crystal, case, theory, remark, result
"β-Si₃N₄(101̄0) (NH₂: 4.5 nm⁻², NH: 4.5 nm⁻²)", "band of the free N-H stretch of hydrogen-bonded NH2 bonded to Hf and Si (one mode per cell) at the reacting site after the step N-H* + HfCl4 → N-HfCl3* + HCl, 1.3 nm² cell", rev-vdW-DF2, not checked against measurements; the product may have lower forms, "infrared intensity I_⊥ (per cell, field perpendicular to the surface plane) 0.4 km/mol"
Ni at the Σ3(111)[11̄0] symmetric tilt CTB of fcc Al, 1.21 solute atoms per nm², RPBE, the same calculation in r2SCAN missed its lab check; the solute's site lies off the boundary plane, "impurity segregation energy at its preferred segregation site, relative to its preferred site in bulk aluminum (negative if bound) 0.00 eV"
V_O defect in the interface region of a-La₂O₃ on a-HfO₂, "2.3 Å into the amorphous HfO2 from interface 1, at a site bonded to 3 Hf", HISS, one site in one model; not converged with the cell's size; a lower structure may be missing; the same calculation in HSE06 missed its lab check, effective Hubbard correlation energy U of the defect at charge +1 0.37 eV
reaction Ni(CH3N(CH3)CH2C(CH3)O)(dmap)* → Ni(dmap)* + CH3N(CH3)CH2C(CH3)O* on Ni/Si-terminated NiSi(010) (axes b < a < c), dmap: 1-dimethylamino-2-propoxide, RPBE//rev-vdW-DF2, "the saddle has no imaginary mode on a rigid slab; the surface itself rearranges; may include a sideways shift of the top layer, which this method favours; an earlier saddle may be higher; the top lies below the separated reactants or products", "E_TS − E_IS, with the adsorbed reactant as initial state -0.07 eV"